Computed values

Calculations on molybdenum disilicide (MoSi₂) in I4/mmm (C11b structure, in shear on (001) along [100], other stresses relaxed) with r²SCAN yield a strain perpendicular to the slip plane at a shear strain of 1.4% of 0.0 %, a strain perpendicular to the slip plane at a shear strain of 3.5% of 0.0 %, a strain perpendicular to the slip plane at a shear strain of 7% of 0.1 %, a strain perpendicular to the slip plane at a shear strain of 10.5% of 0.4 %, a strain perpendicular to the slip plane at a shear strain of 14% of 0.8 % and a strain perpendicular to the slip plane at a shear strain of 17.5% of 1.3 %.

With transition-state theory on optB88-vdW//r²SCAN+rVV10, we obtain for the reaction [C5H9O2]* + Hf(NMe2)4 → NMe2* + [C5H9O2]Hf(NMe2)3* (Hf(NMe2)4 = tetrakis(dimethylamido)hafnium) at a full inhibitor layer of pivalic acid (bound by tBuCOOH + OH* → C5H9O2* + H2O; 3.3 per nm²) on amorphous HfO₂ with 6.7 OH per 100 Å² of surface (1.19 nm² cell, gas at 10 Pa) (remark: not checked against measurements; a chelated product may be lower; a higher saddle may lie on the way; a product has no bond to the surface, and might desorb; an unconfirmed saddle; one patch of a glass that a learned potential made; with estimated vibrations) a decadic logarithm of the reverse reaction rate constant, k in s⁻¹, at 250 °C of 2.8.

Calculations on interstitial H in amorphous In-Sn-O with an In/Sn atomic ratio of 9/1 (153-atom sample no. 5) with HSE06 + transition-state theory with r²SCAN prefactors (remark: a learned potential made the glass; the activation energy is too high, to judge by measurements) yield an activation energy of diffusion for the defect in the +1 charge state, 100–400 °C of 1.03 eV and a log10 of the frequency factor D0 for diffusion in cm²/s, charge +1, 100–400 °C of -2.6.

Calculations on a Cr_{Zr} center in zirconia (ZrO₂) in Pca2₁ (with the pure elements as reservoirs) with r²SCAN with HSE06 band edges (remark: not checked against measurements) yield an E_form (EF at midgap) of 5.23 eV and a preferred defect charge q with the electron chemical potential at mid-gap of -1 e.

Calculations on the product complex of the gas-phase ligand exchange Ir(acac)(cod) + SiH2Cl2 → Ir(cod)Cl + SiH2ClOC(CH3)(CHC(CH3)(O)) (singlet; acac: acetylacetonate, cod: 1,5-cyclooctadiene) with ωB97X-D3(BJ) yield a Si-O internuclear distance for the bond formed in going from reactants to products of 1.72 Å and a silicon-oxygen bond order from Mayer analysis for the bond that the reaction forms of 1.57.

With transition-state theory on optB88-vdW//r²SCAN+rVV10, we obtain for H2 adsorbed on Ru(0001) with a (2×2) overlayer of 0.25 ML O in hcp hollow sites (1.01 nm² cell) (remark: not checked against measurements) an Arrhenius Ea for molecular desorption at 250 °C of 0.39 eV, a 150 °C rate constant for desorption as the intact molecule, as log10(k/s⁻¹) of 10.1, a 250 °C rate constant for desorption as the intact molecule, as log10(k/s⁻¹) of 11.0, a 350 °C rate constant for desorption as the intact molecule, as log10(k/s⁻¹) of 11.6 and a 450 °C rate constant for desorption as the intact molecule, as log10(k/s⁻¹) of 12.0.

Calculations on a Cl atom (bonded to Hf) of intact adsorbed HfCl4 on β-Si₃N₄(0001) termination carrying 6.0 NH₂ + 6.0 NH per nm² (coverage 0.67 per nm²) with PBEsol ΔSCF on r²SCAN+rVV10 geometries (remark: not checked against measurements) yield a Cl 2p3/2 core-level shift with respect to Hf-bound Cl in gaseous HfCl₄ of -3.18 eV.

With ωB97M-V/SMD//B3LYP-D4 with no outer waters, we obtain for [Fe(OH)(H₂O)₅]+ in water (octahedral, quintet) a highest occupied MO energy of -8.323 eV, a LUMO eigenvalue (state may have diffuse character) of 0.416 eV, a ΔG_solv (implicit solvent) of -369.3 kJ mol⁻¹ and a dipole moment μ about the centre of mass of 8.27 D.

With r²SCAN, we obtain for a Fᵢ center in ruthenium aluminide (RuAl) in Pm3̄m (under 1 bar of F2, if no compound forms) (remark: not checked against measurements) a log10 of the equilibrium concentration of dissolved F in atoms per host atom at 100 °C of -15.7, a log10 of the equilibrium concentration of dissolved F in atoms per host atom at 400 °C of -10.3 and a log10 of the equilibrium concentration of dissolved F in atoms per host atom at 800 °C of -7.7.

Calculations on polar o-phase (Pca21) ZrO₂ containing uncompensated O vacancies at a site concentration of 3.12% ((001) film at 0% biaxial strain, Zr32O62 cell, single domain, axis 1 the long one and 3 along the polarization as counted from fluorite) with r²SCAN (remark: not checked against measurements) yield a stiffness coefficient C11 of 353 GPa, a stiffness coefficient C22 of 371 GPa, a stiffness coefficient C33 of 344 GPa, a stiffness coefficient C23 of 118 GPa, a stiffness coefficient C13 of 103 GPa and a stiffness coefficient C12 of 139 GPa.

Calculations on migration of the N interstitial in titanium monosilicide (TiSi) in Pnma (in the fastest direction, along [010]) with r²SCAN+rVV10 + harmonic transition-state theory on rescaled r²SCAN geometries and vibrations (remark: not checked against measurements) yield a base-10 logarithm of the diffusivity D (m²/s) at 100 °C of -20.3, a base-10 logarithm of the diffusivity D (m²/s) at 400 °C of -14.2, a base-10 logarithm of the diffusivity D (m²/s) at 800 °C of -11.4, a diffusion Ea (local Arrhenius slope, 400 °C) of 1.01 eV and a log10 D0 (D0 in m²/s, T = 400 °C) of -6.6.

With GGA-PBEsol, we obtain for S atom adsorption on the (111) surface of platinum (Pt) in Fm3̄m (unreconstructed, with the A step (close-packed, with a square microfacet), on the vicinal (557) surface with terraces 13.6 Å wide, one S per 8.3 Å of step, with S at the step, in an hcp hollow, bonded to 2 Pt of the terrace and 1 Pt of the step's foot) a Δz above the unrelaxed step-edge atoms of -0.58 Å, a lateral distance from the unrelaxed step edge (positive towards the lower terrace) of 3.37 Å and a d_min(S-Pt) of 2.24 Å.

Calculations on the surface reaction cyclo[CCCH₂CH₂CHCHCHCH₂](ads) → cyclo[CCCH₂CHCHCHCHCH₂](ads) + H(ads) on IrAl(110) with mixed Al/Ir termination with harmonic transition-state theory on rev-vdW-DF2 (remark: this method missed its lab check on barriers) yield a log10 of the rate constant of the forward reaction in s⁻¹ at 200 °C of 6.0, a log10 of the rate constant of the forward reaction in s⁻¹ at 300 °C of 7.3, a log10 of the rate constant of the forward reaction in s⁻¹ at 400 °C of 8.2 and a log10 of the reverse rate coefficient in s⁻¹ per surface site at 300 °C, for unit coverages of the reacting species of 1.3.

With HSE, we obtain for an Auᵢ center in zinc oxide (ZnO) (with the pure elements as reservoirs) (remark: a lower state may be missing; not checked against measurements) an E_form (EF at midgap) of 3.73 eV, a preferred defect charge q with the electron chemical potential at mid-gap of 1 e and a formation energy at the VBM for charge state +1 of 2.46 eV.

Calculations on the gas-phase dissociation GeCl3(NMe2)⁻ → GeCl2(NMe2)⁻ + Cl with ωB97M-V//ωB97X-D3(BJ) (remark: not checked against measurements) yield an energy change on dissociation at 0 K of 2.08 eV.

With HISS, we obtain for a N₂_i molecule in a-In-Ga-Zn-O at an In:Ga:Zn atomic ratio of 1:1:4 (at a site beside a void where it rests at charge 0 as an N2 molecule, with N bonded to no metal, and N bonded to no metal, Fermi level at the conduction band minimum, against N2 gas) (remark: a learned potential made the glass; not checked against measurements; without dispersion; one site in one model) a formation energy at charge 0 of 0.58 eV.